tetragonal Ti2MnIr2PdAl2 in P-4m2, +1.6% biaxial strain in the (001) plane
functional: MACE-MPA-0 (machine-learned potential)
energy relative to the unstrained cell: 1.921 meV/atom
mean in-plane stress, positive in tension: 1.321 GPa

rhombohedral In4Ga3P6Sb in R3m
functional: DFT-PBEsol
energy of formation: -0.21 eV per atom

hcp columbium in P63/mmc
functional: HISS
calculated band gap: 0.00 eV
experiment: Nb (phase not stated): band gap = 0 eV (a metal, no gap)

rhombohedral Mg2CoZn3 in R-3m, +1.2% shear strain between [11-20] and [1-100]
functional: DFT-r2SCAN
mean distance to the nearest neighbour: 2.621 Å
shortest distance from Co to its first shell of neighbours: 2.496 Å
longest distance from Co to its first shell of neighbours: 2.505 Å

orthorhombic Nb3Mo5 in Imm2
functional: HISS
volume: 16.1 Å³ per atom

SrMnNiGa2 in C2
functional: PET-OMat-S (machine-learned potential)
remark: without LO-TO splitting
top optical phonon: 250 cm⁻¹

Ba2SrCaP2O in Cmme
functional: B1WC
calculated band gap: 1.35 eV

orthorhombic Co6Fe3Al2In in Immm, -1.5% uniaxial strain along [100]
functional: DFT-r2SCAN
volume: 11.8 Å³ per atom

trigonal Pb2H3Cl in P-3m1
functional: DFT (LDA)
volume: 15.5 Å³ per atom

trigonal BaCd2P2 in P-3m1, -1.5% biaxial strain in the (11-20) plane
functional: DFT-PBEsol
volume: 24.2 Å³ per atom

cubic Ba2LaCoO6 in Fm-3m, +1% biaxial strain in the (001) plane
functional: DFT-r2SCAN
spin polarisation near the Fermi level: -99.99 %
largest spin moment on one atom: 1.488 μB
mean in-plane stress, positive in tension: 2.783 GPa

tetragonal Nb3Cr2 in I4/mmm
functional: DFT-PBEsol
volume: 14.9 Å³ per atom

In3B3P2Sb3As in P1
functional: DFT-PBEsol
energy of formation: 0.30 eV per atom

LaPt4CuGa2 in C2/m, +1.5% biaxial strain in the (001) plane, other dimensions held
functional: DFT-r2SCAN
density of states within about 0.2 eV of the Fermi level: 0.403 states/eV per atom
energy relative to the unstrained cell: 8.393 meV/atom
mean in-plane stress, positive in tension: 5.089 GPa

tetragonal HfTaGe in P4/nmm
functional: DFT (LDA)
volume: 17.5 Å³ per atom

BeGePSb in Cc
functional: DFT-PBEsol
energy of formation: -0.08 eV per atom